Within DFT-PBEsol, U2NBiS2 (space group P-4m2) is found to have a density of 11.19 g/cm³, a mean distance to the nearest neighbour of 2.660 Å, a lattice constant a of 3.725 Å, a lattice constant c of 8.160 Å and a mean distance from the S site to its 4 nearest neighbours of 2.673 Å. Within DFT-HSE06, Mg₃GaN₃ (space group P6₃/mmc, #194) is found to have a computed smallest direct gap of 1.216 eV and a hole mass (harmonic mean over directions) of 0.948 m_e.